Task: estimate the LAK on r2SCAN geometries result for an O atom (bonded to 3 In and 1 Zn at 1.96 to 2.28 Å) in amorphous InGaZnO4 of low density (5.53 g/cm³) (defect-free, quenched sample 2) (remark: such values missed their lab check; a learned potential made the glass).
Answer: nuclear quadrupole coupling constant C_Q of ¹⁷O 2.50 MHz